Calculated properties

| formula | system | theory | result |
|---|---|---|---|
| dimerized Ge(100) (2×1) with a single H chemisorbed on every dimer atom | recoil ejection of GeH from the surface, kick 25° from the outward normal at a random open azimuth to GeH as a whole, 3 Ge-Ge bonds to the surface, Ge 1.45 Å below the highest atom, 1.28 nm² cell at 0 K, one trajectory at 7.703 eV recoil | r²SCAN molecular dynamics | maximum substrate atom displacement at the moment of GeH escape 0.45 Å |
| initially bare Al(111), then modified (added H: 3.6 per nm²) | recoil ejection of AlH from the surface, kick along the outward normal to the group AlH as a whole, which has 6 Al-Al bonds to the surface and whose Al lies 1.61 Å below the highest atom, 0.83 nm² cell at 0 K, one trajectory after a recoil of 3.645 eV | r²SCAN molecular dynamics | maximum substrate atom displacement at the moment of AlH escape 0.36 Å |
| initially bare TiN(100), then modified (added O: 8.4 per nm²) | recoil ejection of TiO from the surface, kick along the outward normal to the group TiO as a whole with ligands that it shared with its neighbours, which has 1 Ti-N, 3 Ti-O and 1 O-Ti bonds to the surface and whose Ti lies 0.25 Å below the highest atom, 0.71 nm² cell at 0 K, one trajectory after a recoil of 16.47 eV | r²SCAN molecular dynamics | maximum substrate atom displacement at the moment of TiO escape 1.46 Å |
| slab of Si$_{0.5}$Ge$_{0.5}$(100)-(2×1) with each dimer atom capped by a single H and HCl subsequently added at an areal density of 3.3 nm⁻² | recoil ejection of GeHSiCl3 from the surface, collective outward surface-normal recoil of 9.963 eV on GeHSiCl$_3$, 1 Ge-Ge and 1 Ge-Si substrate bonds, Ge 3.46 Å below the highest atom, 1.22 nm² cell, 0 K, one trajectory | r²SCAN molecular dynamics | maximum substrate atom displacement at the moment of GeHCl$_3$Si escape 0.56 Å |